First-principles data

When the gas-phase reaction AsH2(OSiMe3) → AsH + SiMe3(OH) is calculated with transition-state theory on ωB97M-V//PBE0-D3(BJ) (remark: not checked against measurements; the products need a change of spin), the log10 of the first-order rate coefficient at the high-pressure limit, in s⁻¹, at 200 °C is -10.8, the log10 of the first-order rate coefficient at the high-pressure limit, in s⁻¹, at 300 °C is -6.6 and the log10 of the first-order rate coefficient at the high-pressure limit, in s⁻¹, at 400 °C is -3.6.

When W migration by the interstitial mechanism in Ta2AlC in P63/mmc is calculated with r2SCAN meta-GGA, the μ(W) at the transition state is 0.0 μ_B, the relaxation volume at the saddle point is 17.4 Å3, the nearest tungsten-aluminum distance at the transition state is 2.47 Å and the nearest tungsten-tantalum distance at the transition state is 2.64 Å.

We ran r2SCAN meta-GGA on a pair made of Si-site Ti and Si-site B in β-Si3N4 (charge -1, Cs symmetry, local vibrational mode: the 3rd highest of 3, mostly of atoms other than the defect's B, in a phonon gap) (remark: may lie within the host's longitudinal optical band) and found that its fraction of the mode's kinetic energy on one N atom 1.56 Å from the defect B atom is 0.21, its fraction of the mode's kinetic energy on one N atom 1.61 Å from the defect B atom is 0.12, its fraction of the mode's kinetic energy on one N atom 1.60 Å from the defect B atom is 0.12, its fraction of the mode's kinetic energy on one N atom 1.67 Å from the defect B atom is 0.11, its fraction of the mode's kinetic energy on a nearby Ti atom is 0.04 and its fractional contribution of a nearby silicon atom to the kinetic energy of the mode (greater of 2 such contributions) is 0.04.

We ran DD-r2SCAN on a vacancy of Hf in monoclinic HfO2 in P21/c (net spin 1 μB at charge -1 and 0 μB at charge -2, in a metastable form at charge -1) (remark: one charge is never the lowest (negative U); the host also self-traps holes; from an extrapolated curve; such barriers missed their lab check, and real ones can be far lower) and found that its height of the crossing point above the initial-state minimum in the configuration coordinate diagram, hole capture at q = -2 is 0.14 eV.

We ran r2SCAN meta-GGA on MoSi2 in I4/mmm, No. 139 (C11b structure, uniaxial tension along [110], all other stress components relaxed) and found that its true stress σ at a tensile strain of 1% is 4.33 GPa, its true stress σ at a tensile strain of 2.5% is 10.3 GPa, its true stress σ at a tensile strain of 5% is 18.9 GPa, its true stress σ at a tensile strain of 7.5% is 25.7 GPa and its true stress σ at a tensile strain of 10% is 30.9 GPa.

When one impact of a neutral 15 eV Ar atom on monolayer MoS2 (incident along the normal, on a line that passes 1.44 Å from S at the top and 1.89 Å from S at the top, slab at 0 K) is calculated with r2SCAN molecular dynamics (remark: not checked against measurements; one trajectory, not a mean), the number of slab bonds that remain broken is 0.00.

When an In atom (bonded to 5 O; 3.95 Å from the defect) at an O vacancy (charge +2; the missing O was bonded to 1 In, 1 Ga and 2 Zn; nearest metals Zn at 1.8 Å, In at 2.1 Å, Zn at 2.5 Å, Ga at 2.7 Å and Zn at 3.1 Å) in amorphous phase of In-Ga-Zn-O with 2:1:3 cation stoichiometry is calculated with HSE06 on r2SCAN geometries (remark: such values missed their lab check, which had only other elements; a learned potential made the glass; includes a lasting rearrangement of the glass), the quadrupole coupling constant C_Q of ¹¹⁵In is -112 MHz.

When a Zn atom (neighbours O at 1.92, 2.00 and 2.06 Å; H at 1.65 Å; nearest metal Zn at 2.81 Å; 1.65 Å from the defect) at an O vacancy holding one H (charge +1; as H on metal; the missing O was bonded to 1 In and 2 Zn; nearest metals Zn at 1.8 Å, In at 2.0 Å, Zn at 2.8 Å, Zn at 2.9 Å and Zn at 3.0 Å) in amorphous phase of In-Ga-Zn-O with 1:1:2 cation stoichiometry is calculated with LAK ΔSCF on r2SCAN geometries (remark: not checked against measurements; a learned potential made the glass; without the cell's charged background, about 0.2 eV higher per unit of positive charge), the ΔE_B(Zn 2p) with respect to the pristine-film Zn average is 0.37 eV.

We ran LC-ωPBE-D3(BJ)/SMD//B3LYP-D4 on the aqueous cleavage of the Si-N bond of Si(NHSiH3)(OH)2-NHSiH3 (a cluster model of silicon nitride) by acid hydrolysis with H3O⁺ (3 further explicit waters, etchant at 1 mol/L, an alternative to the lowest path found, associative path) (remark: this method missed its lab check; ωB97M-V's Si-N barriers are far below those from measured etch rates) and found that its Gibbs free energy of activation ΔG‡ at 25 °C for the greatest climb from the reactants or any previously reached minimum is 50.6 kJ/mol.

When W-doped Ta(110) (one substitutional W in the topmost layer) is calculated with BEEF-vdW on rescaled rev-vdW-DF2 geometries (remark: the same calculation in rev-vdW-DF2 missed its lab check on pure metals), the formation energy of substitutional W on the Ta site (referenced to the elemental solids) is 0.17 eV and the segregation energy relative to the equivalent site 4.6 Å below the surface (negative if this site is favored) is 0.37 eV.

We ran CCSD(T)//ωB97X-D3(BJ) on the gas-phase dissociative ionization e⁻ + (CH2SiCl2)2 → C2H3Cl4Si2 (SMILES Cl[Si]1(Cl)[CH][Si](Cl)(Cl)C1) + H⁺ + 2 e⁻ (parent molecule: 1,1,3,3-tetrachloro-1,3-disilacyclobutane) (remark: not checked against measurements) and found that its thermochemical threshold at 0 K is 17.84 eV.

When a Zn atom (bonded to 3 O and 1 H; to 4 O without the defect; 1.72 Å from the defect) at an O vacancy holding one H (charge -1; as H on metal; the missing O was bonded to 1 In, 1 Ga and 2 Zn; nearest metals Ga at 1.9 Å, Zn at 2.0 Å, In at 2.2 Å, Zn at 2.7 Å and Ga at 3.5 Å) in low-density amorphous InGaZnO4 (5.53 g/cm³) is calculated with LAK on r2SCAN geometries (remark: such values missed their lab check; a learned potential made the glass; it may ionize in a larger cell; metals trap two of the electrons, and in HSE06 such forms are almost never as stable as charge +1; the sign means little, as η is near 1), the ⁶⁷Zn quadrupole coupling constant (C_Q) is 17.1 MHz.